First-principles data

HISS run on tetragonal ZnCaSi (space group I4₁md) finished: elastic constant C33 = 170.4 GPa, elastic constant C44 = 37.41 GPa, Poisson's ratio (Hill average) = 0.242, longitudinal speed of sound in a polycrystal = 5.655 km/s, transverse speed of sound in a polycrystal = 3.300 km/s, elastic Debye temperature = 392.2 K
rVV10 run on trigonal Nb₂ZrTe₆ (space group P3̄1m) finished: elastic constant C33 = 44.97 GPa, elastic constant C44 = 16.81 GPa, Poisson's ratio (Hill average) = 0.242